hexagonal Ta2InAsSe2 (space group P-6m2, no. 187) / r2SCAN+rVV10 / ρ 9.22 g/cm^3 / energy above the convex hull of competing phases -7 meV/atom / cohesive energy 5.36 eV/atom / DOS(E_F) 0.26 per eV per atom
monoclinic MoTiLaCaO6 (space group P21, no. 4) / r2SCAN+U / ρ 5.63 g/cm^3 / energy above the convex hull of competing phases -1 meV/atom